Simulation summary

[DFT (LDA)] Cs6RbKHg4P4 (space group Cm, monoclinic), on the lattice of Cs6RbKAu4P4: density of states within about 0.4 eV of the Fermi energy = 0.349 states/eV per atom
[DFT-PBEsol] Mo2Ru7Co (space group P3m1, trigonal): net magnetic moment μ = 0.04 Bohr magnetons per atom
[GFN1-xTB (tight binding)] Pb3SnSe2Te2 (space group P4/mmm), -0.75% uniaxial strain along [110]: volume = 26.9 Å³/atom
[DFT-PBEsol] PbSiTeO6 (space group P-6c2, hexagonal): incompressibility = 121 GPa